Calculated properties

r2SCAN+rVV10 predicts that triethylaluminium adsorbed on bare Ru(0001) (1.01 nm² cell) has a ΔE_ads for the molecularly adsorbed state (negative = stable) of -2.96 eV.
rev-vdW-DF2//r2SCAN+rVV10 predicts that bis(ethylcyclopentadienyl)ruthenium adsorbed on a full inhibitor layer of methanethiol (bound by MeSH → CH3S* + ½ H2; 6.2 per nm²), less one molecule per cell, on bare TiN(100) (1.78 nm² cell) (remark: not checked against measurements) has a ΔE_ads for the molecularly adsorbed state (negative = stable) of -0.59 eV.
ωB97M-V//r2SCAN+rVV10 gives HfCl4 adsorbed on a full inhibitor layer of (dimethylamino)trimethylsilane (bound by SiMe3(NMe2) + H* → SiC3H9* + C2H7N; 2.5 per nm²) on amorphous HfO2 with 6.7 OH per nm² (1.19 nm² cell) (remark: not checked against measurements; one patch of a glass that a learned potential made) a ΔE_ads for the molecularly adsorbed state (negative = stable) of -1.58 eV.
ωB97M-V//r2SCAN+rVV10 gives H2O adsorbed on a full inhibitor layer of 2,2,6,6-tetramethyl-3,5-heptanedione (enol) (bound by Hthd + OH* → C11H19O2* + H2O; 1.4 per nm²) on amorphous SiO2 with 4.1 OH/nm² (supercell area of 1.45 nm²) (remark: r2SCAN+rVV10 missed its lab check on layers' densities and losses; one patch of a glass that a learned potential made; the reference surface relaxed to a lower form; the slab has a lower form) a ΔE_ads for the molecularly adsorbed state (negative = stable) of -0.44 eV.
r2SCAN+rVV10 gives tetrakis(tert-butoxo)hafnium adsorbed on a full inhibitor layer of butylphosphonic acid (bound by BuPO3H2 → PC4H10O3* + ½ H2; 5.4 per nm²), less one molecule per cell, on bare Cu(111) (1.48 nm² cell) (remark: not checked against measurements; the reference layer relaxed to a lower form) a ΔE_ads for the molecularly adsorbed state (negative = stable) of -0.77 eV.
HSE06-D3(BJ)//r2SCAN+rVV10 predicts that (cyclopentadienyl)tris(dimethylamido)hafnium adsorbed on a full inhibitor layer of benzenethiol (bound by PhSH + NH2* → C6H5S* + NH3; 3.4 per nm²), less one molecule per cell, on amorphous Si3N4 with 4.3 NH2 and 4.3 NH per nm² (1.16 nm² cell) (remark: not checked against measurements; one patch of a glass that a learned potential made; the slab has a lower form) has a ΔE_ads for the molecularly adsorbed state (negative = stable) of -0.91 eV.
optB88-vdW//r2SCAN+rVV10 gives tetrakis(dimethylamido)hafnium adsorbed on a full inhibitor layer of (dimethylamino)trimethylsilane (bound by SiMe3(NMe2) → SiC5H14N* + ½ H2; 2.0 per nm²) on bare W(110) (1.48 nm² cell) (remark: not checked against measurements) a ΔE_ads for the molecularly adsorbed state (negative = stable) of -0.89 eV.
rev-vdW-DF2//r2SCAN+rVV10 predicts that Mo(CO)6 adsorbed on a full inhibitor layer of butanoic acid (bound by nPrCOOH + OH* → C4H7O2* + H2O; 4.5 per nm²) on amorphous Al2O3 with 7.2 OH/nm² (supercell area of 1.11 nm²) (remark: not checked against measurements; one patch of a glass that a learned potential made; the slab has a lower form) has a ΔE_ads for the molecularly adsorbed state (negative = stable) of -0.42 eV.